Computed values

r2SCAN ΔSCF predicts that an In atom (with a share of the trapped electrons; neighbours O at 2.15, 2.26 and 2.30 Å; nearest metal In at 2.97 Å; 2.27 Å from the defect) at an O vacancy holding one H (charge -1; as H on metal; the missing O was bonded to 2 In and 2 Zn; nearest metals Zn at 2.1 Å, In at 2.2 Å, In at 2.3 Å, Zn at 2.3 Å and Ga at 3.4 Å) in a-InGaZnO<sub>4</sub> at a low density of 5.24 g/cm³ (remark: not checked against measurements; a learned potential made the glass; it may ionize in a larger cell; metals trap two of the electrons, and in HSE06 such forms are almost never as stable as charge +1; without the cell's charged background, about 0.2 eV higher per unit of positive charge) has an E<sub>B</sub>(In 3d) − ⟨E<sub>B</sub>(In 3d, defect-free film)⟩ of -0.26 eV.